Calculated properties

## monoclinic Sc₂AlN₃ in P2₁/m, #11
MS0 results
calculated min. direct gap: 0.973 eV

## tetragonal Ru₃Ir₂NiAl₂ in P4/mmm, #123, (110) facet, 7.7 Å slab
optB88-vdW results
electronic DOS in a window of about ±0.2 eV centered on the Fermi energy: 1.061 states/eV per atom